Computed values

According to HSE06, a substitutional antimony dopant (Sb_{C}) in diamond (carbon) (most stable geometry for each charge state) has a one third of the trace of the isotropic elastic dipole tensor, Tr(P)/3, in the +1 charge state with the Fermi energy at the valence-band edge (positive if the defect expands the lattice) of 48.9 eV.
At the PBEsol level, a substitutional scandium dopant (Sc_{Ag}) in metallic silver (remark: this method missed its lab check) shows a one third of the trace of the isotropic elastic dipole tensor, Tr(P)/3 (positive if the defect expands the lattice) of 2.7 eV.
At the r2SCAN level, platinum incorporated on the indium sublattice (Pt_{In}) in bixbyite diindium trioxide (most stable geometry for each charge state) (remark: not checked against measurements) shows a one third of the trace of the isotropic elastic dipole tensor, Tr(P)/3, in the +1 charge state with the Fermi energy at the valence-band edge (positive if the defect expands the lattice) of -5.3 eV.
At the r2SCAN level, the ruthenium interstitial (Ruᵢ) in elemental silicon (most stable geometry for each charge state) shows an elastic dipole P at charge 0, with Pij = P δij (positive for expansion of the host) of 1.3 eV.